Calculated properties

dissociative ionization of gas-phase SiF(NH2)3 by electron impact to give Si(NH2)3⁺ + F + 2e⁻
functional: PBE0-D3(BJ)//ωB97X-D3(BJ)
remark: not checked against measurements
reaction threshold energy from thermochemistry at 0 K: 12.19 eV

the gas-phase dissociative electron attachment e⁻ + SiClBr2 → SiBr2 + Cl⁻
functional: CCSD(T)//ωB97X-D3(BJ)
remark: not checked against measurements
reaction threshold energy from thermochemistry at 0 K: -0.72 eV